Simulation summary

1. gas-phase ion-pair process e⁻ + Zr(NH2)4 → Zr(NH2)3⁺ + NH2⁻ + e⁻: CCSD(T)//ωB97X-D3(BJ) (remark: not checked against measurements) thermodynamic energy threshold E_thr at 0 K 9.35 eV
2. gas-phase dissociative ionization e⁻ + W(CO)4(SMe2) → W(CO)3(SMe2)⁺ + CO + 2 e⁻: ωB97M-V//ωB97X-D3(BJ) (remark: not checked against measurements; far from the other functionals) thermodynamic energy threshold E_thr at 0 K 8.76 eV
3. the gas-phase ion-pair formation e⁻ + n-C3F7 → C2F5⁺ + CF2⁻ + e⁻, parent molecule: heptafluoropropyl radical: ωB97M-V//ωB97X-D3(BJ) (remark: not checked against measurements) thermodynamic energy threshold E_thr at 0 K 11.21 eV
4. the gas-phase dissociative electron attachment e⁻ + Mo(MeCp)(NO) → Mo(MeCp) + NO⁻: B2GP-PLYP-D3(BJ)//ωB97X-D3(BJ) (remark: not checked against measurements; a ground state's spin is unsure; spin-contaminated) thermodynamic energy threshold E_thr at 0 K 3.29 eV
5. gas-phase dissociative ionization e⁻ + Ir(thd)(CO) → Ir(CO) + thd⁺ (rearranged) + 2 e⁻, thd: 2,2,6,6-tetramethyl-3,5-heptanedionato: B2GP-PLYP-D3(BJ)//ωB97X-D3(BJ) (remark: not checked against measurements) thermodynamic energy threshold E_thr at 0 K 9.80 eV
6. gas-phase dissociative electron attachment e⁻ + SnCl(OMe) → SnCl + OCH3⁻: ωB97M-V//ωB97X-D3(BJ) (remark: not checked against measurements) thermodynamic energy threshold E_thr at 0 K 1.92 eV
7. formation of the HfBr⁺/O⁻ ion pair in electron collisions with free HfOBr molecules: r2SCAN-D4//ωB97X-D3(BJ) (remark: not checked against measurements) thermodynamic energy threshold E_thr at 0 K 13.20 eV
8. dissociative electron attachment to gas-phase GaH2(NH3) yielding H⁻ and GaH(NH3): B2GP-PLYP-D3(BJ)//ωB97X-D3(BJ) (remark: not checked against measurements) thermodynamic energy threshold E_thr at 0 K 1.42 eV